M06-HF gives chalcopyrite CuGaTe2 (space group I-42d) an onset of strong absorption (10 per μm) of 6.705 eV, a reflectance at 589 nm of 15.41 %, a refractive index at 589 nm of 2.293, an extinction coefficient at 589 nm of 0.000, a refractive index at 193 nm of 3.042 and an extinction coefficient at 193 nm of 0.001. Measurements on it find a refractive index of 2.83 (at 2480 nm).